With PBEsol+DMFT, we obtain for La₃TiAlS₇ (lanthanum titanium aluminum sulfide) (P6₃, No. 173) a highest long-lived on-site d-electron moment in the paramagnetic (PM) phase of 1.454 Bohr magnetons and a largest instantaneous d-shell moment m_inst of 1.900 Bohr magnetons.
With r²SCAN+D3(BJ), we obtain for a 2D sheet of Hf₂PtSe₃Te₃ (Cm, No. 8) (2 layers) (remark: doubtful: the cells may differ in a second way, such as a distortion that only some of them made, so their differences needn't come from the stated change) a CBM depth below vacuum of 4.47 eV.
Calculations on MgZrSb2 (P-3m1) with optB86b-vdW (remark: doubtful: it includes the strain energy of another functional's geometry) yield a formation energy per atom of -0.53 eV atom⁻¹.
Calculations on Pd₄Ga₃Ge (palladium gallium germanide) (R3, No. 146) with DFT (PBEsol) yield a calculated band gap of 0.00 eV.
With hybrid DFT (HSE06), we obtain for the (100) surface of Mg6CuZn (I4/mmm) (8.8 Å film) a calculated band gap of 0.00 eV.
Calculations on a Zr substitutional on Ti in MnTiVSe₄ (manganese titanium vanadium selenide) (P1, No. 1) (1 in 4) with DFT (r2SCAN) yield a net spin magnetization integrated over the cell of 0.001 Bohr magnetons and a largest local spin magnetic moment μ_spin of 4.361 Bohr magnetons.
Calculations on the (100) LaNiSiN surface (P4/nmm, No. 129) (7.6 Å film) with DFT-LDA yield a near-Fermi-level density of states (DOS, window half-width ≈ 0.2 eV) of 0.599 states/eV per atom.
With DFT (PBEsol), we obtain for the (110) surface of ScZrN2 (P4/mmm) (6.8 Å film) a near-Fermi-level density of states (DOS, window half-width ≈ 0.2 eV) of 0.209 states/eV per atom.
Calculations on a neutral vacancy on the Nb sublattice (15-fold site) in Nb₆CP₂ (C2/m, No. 12) (27-atom cell) with DFT (r2SCAN) yield a maximum host-atom displacement of 0.176 Å.
With DFT (r2SCAN), we obtain for a neutral vacancy on the S sublattice (site 3 of 3) in Gd₃CoAlS₇ (gadolinium cobalt aluminum sulfide) (P6₃, No. 173) (24-atom cell) a net spin magnetization integrated over the cell of 46 Bohr magnetons and a largest local spin magnetic moment μ_spin of 6.764 Bohr magnetons.
With DFT (r2SCAN), we obtain for a Co substitutional on Pd (site 2 of 2) in HfFePd₆ intermetallic (P6₃/mmc, No. 194) (1 in 24) a substitution energy of 0.96 eV.
Calculations on NaCdP (F-43m) with DFT (r2SCAN) yield a polycrystalline shear modulus in the Voigt-Reuss-Hill approximation of 30.80 GPa, an isotropic Young's modulus in the Voigt–Reuss–Hill (VRH) scheme of 76.94 GPa, an elastic stiffness coefficient c11 of 97.74 GPa, an elastic stiffness coefficient c12 of 27.71 GPa, an elastic stiffness coefficient c44 of 28.28 GPa and a Voigt-Reuss-Hill Poisson ratio ν_VRH of 0.249.